According to DD-r²SCANH, Ce replacing Sr (6-fold site) in palmierite-type strontium orthovanadate (1/6 substitution) has a calculated energy gap between occupied and unoccupied states of 0.000 eV, a M_tot per cell of 2 μ_B and a max. atomic spin moment ms of 0.999 μ_B. At the LDA level, a neutral S-on-Se antisite defect (next to 3 Hg and 1 Zn) in Hg1 S1 Se2 Zn2 (P3m1, #156) (24-atom supercell) shows a calculated energy gap between occupied and unoccupied states of 0.069 eV.